HSE06 gives the In_Hf–In_Hf center in monoclinic hafnium dioxide in P2_1/c (charge -1, spin 1/2, about C1 symmetry, nucleus: O with 1 Hf at 2.12 Å and 2 In at 2.19 to 2.27 Å, with the most spin) (remark: this charge is never the stable one) a p contribution to the site's PAW-sphere spin magnetisation of 0.683 electrons.
r²SCAN gives an O atom (bonded to 2 Ga; 3.98 Å from the defect) at an O vacancy with one H 3.0 Å away (charge -1; as H on metal; the missing O was bonded to 3 Ga; the metals nearest to the vacant site are Ga at 1.5 Å, Ga at 1.8 Å, Ga at 2.3 Å, Ga at 3.2 Å and Ga at 3.5 Å) in amorphous Ga2O3 (remark: not checked against measurements; a learned potential made the glass; metals trap two of the electrons; without the cell's charged background, about 0.2 eV higher per unit of positive charge; with the core hole its sign may differ) an O 1s binding energy shift in the initial-state approximation, relative to the O mean in the pristine film of -1.08 eV and an O 1s BE shift (initial state only, same atom, defective minus pristine) of 0.01 eV.
r2SCAN ΔSCF on r2SCAN+rVV10 geometries predicts that a C atom (in C8H20N2Si; bonded to N and 3 C; C-N 1.47 Å, C-C 1.53 Å) of reacted SiH2(NHtBu)2 (split into C8H20N2Si (on O and Ru) and 2 × H (on Ru)) on Ru(0001)-p(2×2)-O (θ = 1/4, hcp sites) (adsorption density 0.57 nm⁻²) (remark: its lab check passed, but had no case like this; other products may be lower) has a BE(C 1s) relative to the Fermi edge with single-line experimental calibration of 285.77 eV.
r²SCAN gives interstitial Si near the interface of SiO2 on Si(001) (model 3) (in a-SiO2, 0.2 Å from interface 1, bonded to 2 O + 2 Si for q = +2 and 1 O + 2 Si for q = 0) (remark: one site in one model; one charge is only metastable; the defect moves or rebonds away from this site; its depth differs with its charge; the same calculation in HSE06 missed its lab check) a Fermi energy relative to the Si VBM at which charge states +2 and +1 are equally stable of -0.87 eV and a Fermi energy relative to the Si VBM at which charge states +1 and 0 are equally stable of -0.07 eV.
harmonic transition-state theory on r2SCAN+rVV10//rev-vdW-DF2 gives the reaction Mo(cyclo[CCHCHCHCHCH])(C6H6)* → Mo(C6H6)* + cyclo[CCHCHCHCHCH]* on Mo/Si-terminated tetragonal MoSi2(110) (remark: the same calculation in rev-vdW-DF2 missed its lab check on barriers) a decadic logarithm of the forward rate coefficient in s⁻¹ at 200 °C of 4.3, a decadic logarithm of the forward rate coefficient in s⁻¹ at 300 °C of 5.8, a decadic logarithm of the forward rate coefficient in s⁻¹ at 400 °C of 6.9 and a base-10 logarithm of the per-site reverse rate constant in s⁻¹ at 300 °C and unit coverages of 5.2.
transition-state theory on HSE06-D3(BJ)//r2SCAN+rVV10 with a ωB97M-V cluster correction gives the etch step (*O)3Si(NH2) + HF(g) + H2O(g) → (*O)3SiF + H2O(g) + NH3(g) (HF replacing NH2, with H2O as the proton's relay) on OH-terminated SiO2(101) (α-cristobalite, single silanols, 4.9 OH nm⁻²) (cell area 1.63 nm²) (remark: r2SCAN+rVV10 missed its lab check on barriers; a higher saddle may lie on the way; a proton is already shared or passed in the adsorbed state; other bonds change too; the products lie above the transition state) a log10(k/s⁻¹) for barrier crossing from the adsorbed state at 25 °C of -1.9, a log10(k/s⁻¹) for barrier crossing from the adsorbed state at 250 °C of 4.2 and a log10(k/s⁻¹) for barrier crossing from the adsorbed state at 600 °C of 7.4.
RPBE//rev-vdW-DF2 predicts that SiH3Cl* dissociation into SiH3* and Cl* on Si-terminated CoSi2(111) with 5.4 preadsorbed Co atoms per nm² (supercell area of 1.12 nm²) (remark: the barrier may be too low, as DFT didn't follow the whole path; it binds differently on the clean surface) has a ΔEa,app (covered − clean), with gas-phase reference states of -2.03 eV.
RPBE ΔSCF on r2SCAN+rVV10 geometries predicts that a C atom (bonded to H, 2 C and Ir; C-C 1.45 to 1.53 Å, C-Ir 2.17 Å) of intact adsorbed (1,3-cyclohexadiene)(methylcyclopentadienyl)iridium on O-covered Ir(111) (0.25 ML, fcc sites, 2×2) (adsorption density 0.98 nm⁻²) (remark: not checked against measurements; partly dissociated, with a bond stretched by over 18%; a bond of the surface opens) has a core-level C 1s binding-energy shift (relative to C bonded to H, 2 C and Ir in gaseous Ir(MeCp)(chd), 1.44, 1.44 and 2.18 Å from its heavy neighbours, after adding the adsorbate-free surface's work function) of -0.89 eV.
ωB97M-V/SMD//B3LYP-D4 gives Si-N bond scission by aqueous HF in SiF3-NHSiH3 (a model cluster for Si3N4) (4 additional explicit water molecules, 1 M etchant, associative mechanism) (remark: this method missed its lab check) a relative free energy ΔG of the adduct INT3 at 25 °C with the separated reactants as reference of -57.3 kJ mol⁻¹, a ΔG(TS4) vs. separated reactants (Si-N breaks, H transfer, 25 °C) of -11.4 kJ mol⁻¹ and a ΔG(separated reactants → product complex) at 25 °C of -60.5 kJ mol⁻¹.
ωB97M-V//ωB97X-D3(BJ) predicts that the gas-phase dissociation CrCp(NH2)⁻ → CrCp + NH2⁻ (remark: not checked against measurements) has a 0 K dissociation energy of 3.28 eV.
PBEsol on HSE06 geometries predicts that Re_C in diamond (carbon) (S = 1 center with charge +1, pseudo-Td symmetry) has an integrated spin density summed over all C sites of 0.66 electrons and an integrated spin density summed over all Re sites of 1.34 electrons.
HSE06-D3(BJ)//r2SCAN+rVV10 predicts that the reaction N-H* + TiF4 → N-TiF3* + HF (first ligand exchange) on NH2/NH-terminated β-Si3N4(0001) (6.0 and 6.0 nm⁻², respectively) (cell area 1.50 nm²) (remark: r2SCAN+rVV10 missed its lab check on barriers) has a reaction barrier with respect to the adsorbed initial state of 1.33 eV, an E(TS) − E(separated reactants) of 0.09 eV, a reverse activation barrier Ea,r with respect to the adsorbed products of 0.01 eV and an overall barrier height including desorption, max(Ej − Ei) over all states i and later states j of 1.45 eV.
PBEsol gives BeO in P63mc (wurtzite structure, in shear on (0001) along [2-1-10], other stresses relaxed) a true stress in shear at 1.4% strain of 1.91 GPa, a true stress in shear at 3.5% strain of 4.75 GPa, a true stress in shear at 7% strain of 9.31 GPa, a true stress in shear at 10.5% strain of 13.5 GPa, a true stress in shear at 14% strain of 17.2 GPa and a true stress in shear at 17.5% strain of 20.2 GPa.
HSE06 on r2SCAN geometries predicts that Ni interstitial in a-SnO2 (charge q = +3, average of all cells) (remark: not checked against measurements; a learned potential made the glass; a saddle is unconfirmed; a lower path may be missing) has an activation barrier for moving 10 Å from the ground-state site of 3.09 eV.
HSE06 gives V_O with added N near the a-HfO2/a-In3GaZn2O8 interface (2.9 Å deep in a-In3GaZn2O8, measured from interface 1) (remark: one site in one model; includes a wider rearrangement of the stack; a lower structure may be missing; the passivant doesn't stay bonded at the defect; its depth differs with its charge; not checked against measurements) an energy gain on capture of a free N atom (positive if bound), Fermi level at the a-In3GaZn2O8 valence band maximum of 5.22 eV.
HSE06 on r2SCAN geometries gives a Zn atom (bonded to 4 O; 2.56 Å from the defect) at interstitial H (charge +1; as a hydroxyl; nearest metals Zn at 2.5 Å, Zn at 2.6 Å, In at 2.8 Å, In at 2.8 Å and In at 3.2 Å) in amorphous 2:1:2 indium-gallium-zinc oxide (remark: such values missed their lab check; a learned potential made the glass; includes a lasting rearrangement of the glass) a zinc-67 quadrupolar coupling C_Q of 27.8 MHz.
r²SCAN predicts that an O atom (neighbours Ga at 1.81 Å (which has 4 O), Ga at 1.92 Å (4 O), Zn at 2.05 Å (3 O); 2.45 Å from the defect) at interstitial H (charge -1; as H on metal; nearest metals Zn at 1.6 Å, Ga at 1.9 Å, Ga at 2.9 Å, Ga at 2.9 Å and Ga at 3.0 Å) in amorphous GaZnO_x (Ga/Zn = 2/1) (remark: such values missed their lab check; a learned potential made the glass; usually not the lowest form at this charge) has an electric quadrupole coupling constant C_Q of the O-17 nucleus of -4.04 MHz and a quadrupolar asymmetry parameter ηQ of 0.82.
r2SCAN molecular dynamics predicts that the recoil ejection of O from the surface of bare hexagonal La2O3(0001) (outermost surface O, 3-fold coordinated to La, one run after a 10.56 eV kick straight out along the normal, lateral cell area 1.20 nm², 0 K) has a net upward shift of the oxygen atom 4.83 fs into the trajectory of 0.54 Å, a net upward shift of the oxygen atom 9.97 fs into the trajectory of 1.07 Å, a net upward shift of the oxygen atom 14.81 fs into the trajectory of 1.52 Å, a net upward shift of the oxygen atom 21.71 fs into the trajectory of 2.05 Å, a net upward shift of the oxygen atom 30.02 fs into the trajectory of 2.58 Å and a net upward shift of the oxygen atom 37.79 fs into the trajectory of 3.03 Å.
r2SCAN with a full core hole predicts that an O atom (neighbours Zn at 2.07 Å (which has 4 O), In at 2.14 Å (6 O), In at 2.18 Å (5 O), In at 2.25 Å (5 O)) in amorphous InZnO_x (In/Zn = 2/1) (quenched, defect-free, sample ID 3, 1 eV broadening applied, energy calibrant: measured ZnO peak) (remark: such values missed their lab check; a learned potential made the glass) has an onset energy of the oxygen K-edge NEXAFS spectrum at the 0.25 Mb level of 531.55 eV, a center of mass of the O K-edge XAS spectrum between 528 and 548 eV of 538.47 eV, an energy of the 1st of 3 peaks in the oxygen K-edge X-ray absorption spectrum of 533.5 eV, an O K-edge absorption peak energy (2nd of 3 peaks) of 540.3 eV and an E_peak (O K-edge absorption, peak 3 of 3) of 544.3 eV.
PBEsol on HSE06 geometries predicts that the Ge_Si–Te_Si center in diamond cubic silicon (charge +1, spin 1/2, about C3v symmetry, nucleus: Ge with 3 Si at 2.37 to 2.38 Å and 1 Te at 2.73 Å, part of the defect and with the most spin) (remark: probably depends on the cell's size; sensitive to the k-mesh; rough, as it's sensitive to the k-mesh; the isotropic part lacks core polarization) has an a_iso(⁷³Ge) of -0.80 MHz and a ⁷³Ge dipolar hyperfine constant T (A∥ = a_iso + 2T) of -3.60 MHz.
HISS gives interstitial H in amorphous Ga-Sn-Zn oxide (Ga:Sn:Zn = 1:2:4) (mean over sites) (remark: a learned potential made the glass; not checked against measurements) an energy difference at charge -1 (hydroxyl next to two trapped electrons minus hydride) of -1.02 eV.
harmonic transition-state theory on r2SCAN+rVV10//rev-vdW-DF2 gives the reaction N2H4* → 2 NH2* on Mo(110) precovered with 1.8 CH2CHCHCH2 per nm² (1.12 nm² cell) (remark: the same calculation in rev-vdW-DF2 missed its lab check on clean surfaces' barriers; the layer has a lower arrangement that the search missed; any barrier to entering the layer is left out) a base-10 logarithm of the reaction probability per incident gas molecule at 300 °C, if not blocked by the layer of 0.0.
HSE06 on r2SCAN geometries gives an O atom (bonded to 1 In and 2 Ga; 3.90 Å from the defect) at interstitial H (charge -1; as H on metal; nearest metals In at 1.8 Å, In at 1.9 Å, Ga at 2.9 Å, Ga at 3.0 Å and Ga at 3.1 Å) in amorphous In-Ga-Zn oxide (In:Ga:Zn = 3:2:1) (remark: such values missed their lab check; a learned potential made the glass; usually not the lowest form at this charge; includes a lasting rearrangement of the glass; the sign means little, as η is near 1) an electric quadrupole coupling constant C_Q of the O-17 nucleus of 4.84 MHz.
TASK predicts that a regular Si atom (as a self-trapping site) near the interface of Si4O5N2 on Si(001) (1.8 Å into the amorphous Si4O5N2 from interface 1, at a site bonded to 4 N) (remark: one site in one model; shallow levels aren't counted) has a stable charge q for EV ≤ EF ≤ EC of Si of 0.00 e.
r²SCAN gives S diffusion along the Cu(111)/N-terminated WC-type TaN(0001) coincidence interface (coincidence-site match of 4:3 surface cells, θ = 30°, TaN strain -0.6%, -0.6%) (remark: this method missed its lab check; an idealized interface) a sum of migration energy along [-101] and any defect formation energy of 0.92 eV, a sum of migration energy along [1-21] and any defect formation energy of 0.92 eV, a minimum activation energy over directions, referenced to bulk diffusion of -0.55 eV and a ΔQ + E_seg for the direction of lowest activation energy, with ΔQ = Qgb − Q_bulk of -0.60 eV.
RPBE on rescaled r2SCAN geometries predicts that C_i in trigonal diniobium nitride (Nb2N) in P-31m (kick-out configuration with C on the N site, in equilibrium with 1 bar CH4 and 1 bar H2, provided no compound precipitates) (remark: not checked against measurements; the lowest interstitial has a host atom off its site, which may take a high barrier to reach; in the undisturbed crystal it would dissolve less, bind to vacancies more strongly and perhaps move faster; beyond the dilute limit, so only a formal value) has a common logarithm of the equilibrium C-to-host atom ratio in solid solution at 400 °C of 0.7 and a common logarithm of the equilibrium C-to-host atom ratio in solid solution at 800 °C of 2.7.
BEEF-vdW + harmonic transition-state theory on rescaled rev-vdW-DF2 geometries and vibrations gives outward diffusion of F at the Al-terminated NiAl(100) surface (the most weakly bound atom of an adsorbed layer of 4.5 F atoms/nm² (3 per cell), with the others left on the surface, from its most stable site up to 2.15 Å deep to that on the surface) (remark: not checked against measurements; metastable, as a structure with another adatom moved lies lower; a lower minimum on the inner side makes the barrier from there higher; the saddle leads to a state with another adatom moved) a decimal logarithm of the rate constant k in reciprocal seconds at 200 °C of 5.5, a decimal logarithm of the rate constant k in reciprocal seconds at 300 °C of 6.8 and a decimal logarithm of the rate constant k in reciprocal seconds at 400 °C of 7.8.
LAK on r2SCAN geometries predicts that a Ga atom (bonded to 4 O; 3.04 Å from the defect) at interstitial H (charge -1; as H on metal; nearest metals Ga at 1.5 Å, Ga at 2.8 Å, Ga at 3.0 Å, Ga at 3.3 Å and In at 3.4 Å) in amorphous In-Ga oxide (In:Ga = 1:2) (remark: such values missed their lab check; a learned potential made the glass; usually not the lowest form at this charge; the sign means little, as η is near 1) has a quadrupole interaction constant C_Q of the ⁷¹Ga nucleus of 20.1 MHz.
HSE06 predicts that near-interfacial V_O (N added) in GeO2/Ge(001) (0.4 Å deep in a-GeO2, measured from interface 1) (remark: one site in one model; shallow levels aren't counted) has a stable charge state at the Ge VBM of 1 e and a defect charge state with the Fermi level at the Ge conduction band edge of -1 e.
PBEsol on HSE06 geometries gives Ag on Zn's site next to In on Zn's site in wurtzite ZnO in P63mc (charge +1, spin 1/2, about C1 symmetry, nucleus: Ag with 4 O at 2.06 to 2.38 Å, part of the defect and with the most spin) (remark: transition-metal guests' couplings missed their lab check; the orbital term is left out, and may be large) an a_iso(¹⁰⁷Ag) of -8.88 MHz and an anisotropic ¹⁰⁷Ag hyperfine constant b (A∥ = a + 2b) of 18.5 MHz.
r²SCAN predicts that a freestanding 0.5-nm-thick (100)-oriented thin film of cubic Al2Sc in Fd-3m (5 atomic layers, both faces Al-terminated, 300 K, current along the more conductive in-plane <110> axis, by projection on atomic spheres) has a G_layer/G_total (ballistic, layer 1 from the top, Al) of 15.6 %, a G_layer/G_total (ballistic, layer 2 from the top, Sc) of 31.3 % and a G_layer/G_total (ballistic, layer 3 from the top, Al) of 6.2 %.
DD-RSH-CAM predicts that Sn_As in cubic ordered In0.25Al0.75As in P-43m (ordered alloy) (remark: this method missed its lab check) has a highest stable charge state of 1 e and a lowest stable net charge of -1 e.